Formula  System  Functional  Remark  log₁₀ of the equilibrium fractional surface coverage of the undissociated molecule at 250 °C, reactions excluded
OH-terminated amorphous SiO2 (4.1 OH nm⁻²)  Mo(CO)6 adsorbed on a full inhibitor layer of pivalic acid (bound by tBuCOOH + OH* → C5H9O2* + H2O; 2.8 per nm²), 1.45 nm² supercell, gas pressure 10 Pa  transition-state theory on HSE06-D3(BJ)//r²SCAN+rVV10  not checked against measurements; one patch of a glass that a learned potential made; the slab has a lower form; with estimated vibrations  -7.8